Task: estimate the HSE06-D3(BJ)//r²SCAN+rVV10 result for the reaction O-H* + Ta(NtBu)(NEtMe)3 → O-Ta(NtBu)(NEtMe)2* + HNEtMe (first ligand exchange) on hydroxylated α-cristobalite SiO$_{2}$(101) (single silanols, 4.9 OH/nm²) (simulation box cross-sectional area: 1.63 nm2) (remark: not checked against measurements).
Answer: energy change on reactant adsorption (adsorbed minus separated) -1.29 eV, reaction energy from separated reactants to separated products -1.56 eV, reaction energy from separated reactants to separated products at the most favorable site found -1.79 eV, reaction energy ΔE from non-interacting reactants to adsorbed products, desorption not included -1.93 eV and desorption energy of the gaseous byproduct 0.36 eV

Q: What does r²SCAN+rVV10 give for the etch step (*Si)2(*SiH)Si(OH) + HBr(g) → (*Si)2(*SiH)SiBr + H2O(g) (HBr replacing OH) on Si(100)-(2×1) with one OH and one H on each dimer, all OH on the same side of the dimer row (periodic surface cell, 1.18 nm² in area) (remark: not checked against measurements; a proton is already shared or passed in the adsorbed state; the surface is metastable, as it has a lower form)?
A: The energy of adsorption before the reaction step (negative if bound) is -0.53 eV.

Task: estimate the r²SCAN+rVV10 result for the etch step (*Ge)(*GeH)2Ge(CH3) + HCl(g) → (*Ge)(*GeH)GeCl(CH3) + *GeH2 (HCl breaking the Ge-Ge chain bond) on slab of Ge(110) whose top-layer atoms are each capped with one H (simulation box with 1.36 nm² in-plane area) (remark: not checked against measurements).
Answer: energy change on adsorption of the intact reactant (negative if bound) -0.16 eV, energy change on forming the product from the separated reactants 1.29 eV and reaction energy at the most favourable site found (product relative to separated reactants) 0.95 eV

Task: estimate the RPBE//r²SCAN+rVV10 result for the etch step (*N)SiF3 + ClF3(g) → *N(ClF2) + SiF4(g) (ClF3 breaking the last Si-N back bond; once the site has reacted with 2 HF) on non-crystalline Si$_{3}$N$_{4}$ with areal densities of 4.3 fluorine atoms/nm² and 4.3 NH groups/nm² (reaction site: Si, initial bonds to F: 1.57, 1.58 and 1.58 Å, to N: 1.67 Å, bond broken: 1.67 Å, cell area: 1.16 nm²) (remark: not checked against measurements; one patch of a glass that a learned potential made; one site of one small amorphous model; the surface is metastable, as it has a lower form).
Answer: energy change on adsorption of the intact reactant (negative if bound) 0.20 eV

Q: What does RPBE//r²SCAN+rVV10 give for the reaction O-AlMeCl* + N2O → O-AlCl(OMe)* + N2 (oxidant's insertion; following O-H* + AlMe2Cl → O-AlMeCl* + CH4; the grafted Al is bonded to one O and two OH of the surface) on α-Al$_{2}$O$_{3}$(0001) hydroxylated to 15.3 bridging OH/nm² (simulation box cross-sectional area: 1.37 nm2) (remark: not checked against measurements)?
A: The energy change on reactant adsorption (adsorbed minus separated) is 0.08 eV, the reaction energy from separated reactants to separated products is -3.09 eV, the reaction energy ΔE from non-interacting reactants to adsorbed products, desorption not included is -3.04 eV and the desorption energy of the gaseous byproduct is -0.05 eV.